amorphous SiO2 with 4.1 OH per nm², band of the bend of OH bonded to Si (mixed with the Si-O stretch of OH bonded to Si; the 2nd highest in wavenumber of 3 such; 2 modes per cell), 1.5 nm² cell / r2SCAN+rVV10 (remark: such values missed their lab check in r2SCAN+rVV10; one small patch, and a learned potential made the glass) / intensity-weighted ⟨ν̃_harm⟩ 991 1/cm